compound & system & theory & remark & O 1s binding energy (referenced to the vacuum level of the adsorbate-free surface, calibrated to one measured line) [eV] & O 1s binding energy shift relative to the substrate peak [eV] \\
\hline
ZrO2(001) (monoclinic, hydroxylated, bridging OH at 7.5 nm⁻²) & surface O atom (bonded to 2 Zr, and to Hf of the adsorbate; 0.3 Å below the adsorbate-free surface's top heavy atom) beside the adsorbed product of the step O-H* + HfCl4 → O-HfCl3* + HCl, surface coverage 0.93 nm⁻² & PBEsol ΔSCF on r²SCAN+rVV10 geometries & its lab check passed, but had no case like this; the product may have lower forms & 535.38 & 0.25 \\